{"compound": "NiCu2AgAl", "space_group": "Pm", "method": "MACE-MPA-0 (machine-learned potential)", "compression modulus [GPa]": 117}